crystal & case & theory & remark & result \\
\hline
carbon-doped oxide (SiCOH) with two CH3 for every three Si (amorphous Si$_{27}$C$_{18}$O$_{45}$H$_{54}$ model) & reaction Si-O + CH3OH → Si-OCH3 + H-O of one molecule with one Si-O bond, one typical bond, r = 1.62 Å, θ(Si–O–Si) = 145°, nearest neighbors of attacked Si: 4 O, of leaving O: 2 Si & r2SCAN+rVV10 & this method missed its lab check on reaction energies; the glass is a bond-switching model & ΔE$_{r}$ with respect to the isolated gas molecule and the empty glass host (exothermic if < 0) 0.06 eV \\
*MoOCl$_{4}$ + *H → *MoOCl$_{3}$ + *HCl over Mo/N-terminated β-phase Mo$_{2}$N(001) & - & r2SCAN+rVV10//rev-vdW-DF2 & this method puts whole depositions too far uphill & ΔE$_{rxn}$ (species adsorbed separately) 1.09 eV \\
cyclo[CH(CH$_{2}$CH$_{3}$)CH$_{2}$CH$_{2}$CH$_{2}$CH$_{2}$]_ads → cyclo[C(CH$_{2}$CH$_{3}$)CH$_{2}$CH$_{2}$CH$_{2}$CH$_{2}$]_ads + H_ads at the molybdenum (110) surface & - & optB88-vdW//rev-vdW-DF2 & not checked against measurements & ΔE$_{rxn}$ (species adsorbed separately) -0.08 eV \\
RuAl(110) with 1.0 Br per nm² on its terrace & etch step *AlBr + *Br → AlBr2(g) (the Al is an adatom, and takes Br from the terrace), 1.00 nm² cell & rev-vdW-DF2//r2SCAN+rVV10 & not checked against measurements; its electronic state is in doubt; r2SCAN+rVV10's magnetism here may be an artefact & surface reaction energy before product desorption 0.44 eV \\